Calculated properties

orthorhombic LaTiO3 (#62), H-on-O substitution (4-fold site), substituted fraction x = 1/24 by r²SCAN => lattice constant a 5.613 Å, lattice constant b 7.840 Å, lattice constant c 5.573 Å, mean distance from the doped site to its 2 nearest neighbours 1.945 Å, change in volume per atom -0.194 %
β-Cr2N, W-on-Cr substitution, substituted fraction x = 1/18 by r²SCAN => lattice constant a 4.761 Å, lattice constant c 4.416 Å, mean distance from the doped site to its 3 nearest neighbours 2.024 Å, change in volume per atom 1.826 %
HfCu2 (#191) by r²SCAN => lattice constant a 4.231 Å, lattice constant c 2.861 Å, density 11.44 g/cm³, mean distance to the nearest neighbour 2.572 Å, shortest distance between two atoms 2.443 Å
IrAu8 (#139), Cu-on-Au substitution (next to 11 Au and 1 Ir), with 12.5% copper by r²SCAN => lattice constant a 8.616 Å, lattice constant c 4.000 Å, mean distance from the doped site to its 12 nearest neighbours 2.829 Å, change in volume per atom -3.573 %
Ba3Cr2O8 (#166), La-on-Ba substitution (6-fold site), substituted fraction x = 1/6 by r²SCAN => lattice constant a 5.740 Å, lattice constant c 21.06 Å, mean distance from the doped site to its 6 nearest neighbours 2.559 Å, change in volume per atom -1.790 %
Ga2SnI6 (#146) by HSE06+D3 => lattice constant a 7.469 Å, lattice constant c 23.97 Å, density 4.386 g/cm³, mean distance to the nearest neighbour 2.634 Å, mean spacing of the layers 7.990 Å
ZrTa2WC4 (#160) by r²SCAN => lattice constant a 3.175 Å, lattice constant c 31.09 Å, density 12.57 g/cm³, mean distance to the nearest neighbour 2.228 Å, shortest distance between two atoms 2.189 Å
Pb7SnS8 (#139), Ag-on-Pb substitution (site 1 of 2), substituted fraction x = 1/14 by r²SCAN => lattice constant a 8.357 Å, lattice constant c 11.89 Å, mean distance from the doped site to its 6 nearest neighbours 2.897 Å, change in volume per atom -1.774 %
Mg3In2Ge3N8 (#81), Na-on-Mg substitution (site 1 of 2), substituted fraction x = 1/6 by HSE06 => lattice constant a 4.754 Å, lattice constant c 9.067 Å, mean distance from the doped site to its 4 nearest neighbours 2.294 Å, change in volume per atom 1.507 %
SrPt2CuGa (#119), Cd-on-Cu substitution, substituted fraction x = 1/5 by r²SCAN => lattice constant a 4.244 Å, lattice constant c 10.97 Å, mean distance from the doped site to its 4 nearest neighbours 2.662 Å, change in volume per atom 1.985 %
Mg4AuCu (#97), Mn-on-Cu substitution, substituted fraction x = 1/4 by r²SCAN => lattice constant a 6.527 Å, lattice constant c 5.403 Å, mean distance from the doped site to its 10 nearest neighbours 2.811 Å, change in volume per atom 1.734 %
Hf3Zr2TaN6 (#156) by r²SCAN => lattice constant a 3.122 Å, lattice constant c 16.43 Å
In2Al3P2As3 (C2) by HSE06 => lattice constant a 12.82 Å, lattice constant b 5.761 Å, lattice constant c 9.093 Å
In4PAs2Sb (I-4), N substituting for As (site 2 of 2), 1 in 8 by r²SCAN => lattice constant a 6.112 Å, lattice constant c 12.13 Å, mean distance from the doped site to its 4 nearest neighbours 2.270 Å, change in volume per atom -3.457 %
Sr4PSe2 (#11) by r²SCAN => lattice constant a 4.345 Å, lattice constant b 14.66 Å, lattice constant c 7.511 Å
MgSnP, (10-11) film, about 8 Å thick (on the ordered crystal's own axes) by GGA-PBEsol => lattice constant a 4.452 Å, lattice constant b 18.46 Å, mean distance to the nearest neighbour 2.481 Å, height between the outermost atoms 6.780 Å
Ca3PBr3 (#221) by HSE06 => lattice constant a 5.883 Å, density 3.188 g/cm³, mean distance to the nearest neighbour 2.942 Å, mean distance from Br to its 4 nearest neighbours 2.942 Å
2H-WTe2, Ti-on-W substitution, with 5.56% titanium by r2SCAN+rVV10 => lattice constant a 3.553 Å, lattice constant c 14.13 Å, mean distance from the doped site to its 6 nearest neighbours 2.739 Å, change in volume per atom 0.171 %
MgHfRhGa (#216) by r²SCAN => lattice constant a 6.433 Å, density 9.367 g/cm³, mean distance to the nearest neighbour 2.786 Å, mean distance from Hf to its 8 nearest neighbours 2.786 Å
Cs4BeP2 (#166) by HSE06 => lattice constant a 6.110 Å, lattice constant c 26.57 Å, density 3.494 g/cm³, mean distance to the nearest neighbour 2.917 Å, shortest distance between two atoms 1.991 Å
Sc3As2S (#71) by r²SCAN => lattice constant a 3.811 Å, lattice constant b 5.394 Å, lattice constant c 11.44 Å, density 4.475 g/cm³, mean distance to the nearest neighbour 2.694 Å, shortest distance between two atoms 2.692 Å
W2Se3Te (P3m1) by r2SCAN+rVV10 => lattice constant a 3.362 Å, lattice constant c 26.87 Å
Fe2Co3Pt (#164) by r²SCAN => lattice constant a 4.074 Å, lattice constant c 5.072 Å
Be2Hg2STe3 (#25) by r²SCAN => lattice constant a 4.105 Å, lattice constant b 4.176 Å, lattice constant c 12.23 Å